First-principles data

formula; case; method; remark; segregation energy from the film's middle (negative if favorable) [eV per In]
freestanding (001)-oriented HfO2 thin film 6 cation layers thick, cut from the ferroelectric orthorhombic Pca2_1 phase; polar axis c, 1×2 cell, with 2 × (OH⁻ added on the positive face and H⁺ added on the negative face), doped with 2 In for Hf and 1 O vacancy per 52 Å² cell, dopants in the outermost cation layer at the polarization's negative face; one-shot HSE06 on r2SCAN+rVV10 orbitals and geometries; the same calculation in r2SCAN+rVV10 missed its lab check; -0.309